At the hybrid DFT (HSE06) level, an O vacancy near the interface of amorphous Al2O3 on bixbyite In2O3(001) (7.3 Å into the bixbyite In2O3 from interface 1, at a site bonded to 4 In) (remark: one site in one model; one charge is only metastable; this method missed its lab check) shows a vertical level above valence band of bixbyite In2O3 (charge +1 to 0) of 3.12 eV, a structural relaxation energy after vertical charging, q = +1 to q = 0 of 0.40 eV, a vertical level above valence band of bixbyite In2O3 (charge 0 to +1) of 2.01 eV, a structural relaxation energy after vertical charging, q = 0 to q = +1 of 0.72 eV and a ΔQ = (Σ m_i ΔR_i²)^½ between charge states +1 and 0 of 4.0 amu^½ Å.